Crystal, Symmetry, Theory, Result
CuAlGeS4, I-4, DFT (r2SCAN), mean Cu Bader volume 13.9 Å^3; mean Al Bader volume 5.3 Å^3; mean Ge Bader volume 13.0 Å^3; mean S Bader volume 27.1 Å^3
NiRh2Pt, I-4m2, DFT (r2SCAN), mean Ni Bader volume 10.1 Å^3; mean Rh Bader volume 13.8 Å^3; mean Pt Bader volume 16.1 Å^3